First-principles data

Task: estimate the RPBE at r2SCAN's lattice result for Cu on Zn's site next to interstitial Li in wurtzite ZnO (P63mc) (charge +1, C1 symmetry).
Answer: length of the shortest Li–O bond at the defect center 1.901 Å